DFT results

HSE06 gives a complex of beryllium on the boron site and aluminum on the boron site in hexagonal BN (at the measured lattice, charge 0, spin 1/2, about C1 symmetry, nucleus: B with 3 N at 1.41 to 1.44 Å, 1.41 Å from the atom with the most spin) a ¹¹B quadrupolar coupling constant C_Q of 3.84 MHz, a η_Q of 0.07, a Voronoi spin population of the atom of -0.001 electrons, a s-orbital spin population in the atom's PAW sphere of -0.005 electrons and a p-orbital spin population in the atom's PAW sphere of -0.013 electrons.

HSE06 gives B on Al's site next to S on N's site in wurtzite AlN (P63mc) (charge 0, spin 1/2, about Cs symmetry, nucleus: B with 3 N at 1.60 to 1.61 Å, part of the defect and with the most spin) (remark: this charge is never the stable one) a ¹¹B quadrupolar coupling constant C_Q of 0.12 MHz, a Voronoi spin population of the atom of 0.472 electrons, a s-orbital spin population in the atom's PAW sphere of 0.028 electrons and a p-orbital spin population in the atom's PAW sphere of 0.239 electrons.

r2SCAN on HSE06 geometries predicts that a complex of a silicon-on-nitrogen antisite and boron on the silicon site in beta-Si₃N₄ (charge +1, spin 1/2, on the N site with 3 Si at a mean 1.73 Å, about C1 symmetry, nucleus: B with 3 N at 1.51 to 1.55 Å and 1 Si at 2.17 Å, part of the defect, 2.17 Å from the atom with the most spin) has a ¹¹B quadrupolar coupling constant C_Q of 1.74 MHz and a Voronoi spin population of the atom of 0.139 electrons.

r2SCAN on HSE06 geometries predicts that a complex of sodium at an interstitial site and boron on the silicon site in alpha-quartz SiO₂ (charge +1, spin 1/2, about C1 symmetry, nucleus: B with 3 O at 1.35 to 1.39 Å, part of the defect, 2.57 Å from the atom with the most spin) (remark: not fully relaxed) has a ¹¹B quadrupolar coupling constant C_Q of 3.39 MHz and a Voronoi spin population of the atom of -0.002 electrons.